{"formula": "Zn_Si near the a-SiO2/a-InGaZnO4 interface", "case": "0.5 Å into the amorphous SiO2 from interface 2, at a site bonded to 4 O", "xc": "r2SCAN meta-GGA", "remark": "one site in one model; includes a wider rearrangement of the stack; not converged with the cell's size; the same calculation in HSE06 missed its lab check", "(-1/-2) charge transition level above the a-InGaZnO4 VBM [eV]": 0.60}